First-principles data

B2GP-PLYP-D3(BJ)//ωB97X-D3(BJ) predicts that the gas-phase ion-pair formation e⁻ + GaMe2(NCO) → GaMe(NCO)⁺ + CH3⁻ + e⁻ (remark: not checked against measurements) has a thermochemical threshold at 0 K of 10.11 eV.

r2SCAN meta-GGA gives one N atom replacing one O atom in amorphous In-Ga oxide (In:Ga atomic ratio 1:5) (3-fold O site, pre-defect bonds to Ga of 1.80/1.85/1.95 Å) (remark: a learned potential made the glass; not checked against measurements, and a related check on crystals missed; the RPA puts such levels lower in energy; one site in one model) a (1-/1+) thermodynamic transition level below the conduction band edge of 1.19 eV.

r2SCAN meta-GGA gives o-HfO2 (Pca2₁, polar) (lattice-matched to the polar phase's (001) plane under -3% biaxial strain, in its own preferred orientation by energy) (remark: not checked against measurements) a minimum pseudocubic lattice parameter of 4.879 Å, an intermediate axis length of the pseudocubic unit cell of 5.089 Å and a longest cell edge in the pseudocubic setting of 5.300 Å.

r2SCAN + T-matrix and Boltzmann transport gives Hf on Ga's site in ZnInGaO4 (space group R3m) (ordered model, charge +1, no free-carrier scattering, averaged over directions) (remark: this method missed its lab check on dopants that give free carriers; the defect's scattering is probably a little low; the real, disordered material conducts heat much less well) a κ_L at 300 K with 1 × 10¹⁷ defects/cm³ of 24.8 W/mK, a lattice thermal conductivity κ_L (300 K, 1e18 defects/cm³) of 24.7 W/mK, a κ_L at 300 K with 1 × 10¹⁹ defects/cm³ of 24.2 W/mK, a phonon thermal conductivity at 300 K and a defect density of 1 × 10²⁰ cm⁻³ of 21.0 W/mK and a κ_lat(300 K) at a defect concentration of 1×10²¹ cm⁻³ of 12.5 W/mK.